DFT results

Be2CuGaS4 (beryllium copper gallium sulfide) (space group I-42m, tetragonal) | r2SCAN | bulk modulus B: 93 GPa
Mg2OS (space group I-42d) | r2SCAN | bulk modulus B: 88 GPa
orthorhombic NiRh$_3$ (space group #69) | PBEsol (remark: doubtful: it relaxed to a cell whose proportions differ from the given one's by over 8%) | bulk modulus B: 271 GPa
monoclinic BiYIr$_4$O$_{12}$ (space group #12) | PBEsol (remark: doubtful) | bulk modulus B: 145 GPa
Mg2ZrTiO6 (space group P21/c) | rigid-ion Morse (force field) | bulk modulus B: 179 GPa
rhombohedral HgCd$_4$S$_2$Se$_3$ (space group #160) | PET-MAD-S 1.6+D3(BJ) (machine-learned potential) | bulk modulus B: 54 GPa
triclinic Be$_4$Sn$_4$P$_4$Bi$_3$Sb (space group #1) | MACE-MPA-0 (machine-learned potential) | bulk modulus B: 53 GPa
intermetallic Ti2CrIr (space group P4/mmm, tetragonal) | r2SCAN | bulk modulus B: 213 GPa
CoCu2Al (space group C2/m) | PBEsol | bulk modulus B: 165 GPa
hexagonal Zr$_3$Hf$_5$Ti (space group #189) | PET-OMAD-S (machine-learned potential) | bulk modulus B: 103 GPa
orthorhombic W$_2$MoGe$_3$Si$_3$ (space group #38) | PET-OMAD-S (machine-learned potential) | bulk modulus B: 196 GPa
cubic CaBa$_3$O$_4$ (space group #221) | PBEsol | bulk modulus B: 83 GPa
LaNiRuGe2 (space group F222) | SevenNet-0 (machine-learned potential) | bulk modulus B: 107 GPa
monoclinic BiCd$_2$Tl$_6$Sb (space group #6) | PBEsol | bulk modulus B: 38 GPa
orthorhombic NiMo$_2$W$_3$ (space group #38) | PBEsol | bulk modulus B: 285 GPa
In4GaScN6 (space group Pmm2) | MACE-MPA-0 (machine-learned potential) | bulk modulus B: 120 GPa